DFT results

the aqueous oxidation of the Si-Ge bond of Si(GeH3)2(OH)-GeH3 (a cluster model of SiGe) by H2SO5, 3 further explicit waters, etchant at 1 mol/L, its parts already together, multistep oxidation | PBE0-D3(BJ)/SMD//B3LYP-D4 (remark: this method missed its lab check) | Gibbs free energy of association of the separated reactants into the reactant complex at 25 °C 12.3 kJ mol⁻¹ | ΔG(INT) vs. separated reactants (adduct, 25 °C) 81.1 kJ mol⁻¹ | Gibbs energy of the second transition state relative to the separated reactants, Ge-O forms, Si-Ge breaks, O-O breaks and 2 H transfers, 25 °C 71.3 kJ mol⁻¹ | product-complex free energy at 25 °C, referenced to the free reactants -425.7 kJ mol⁻¹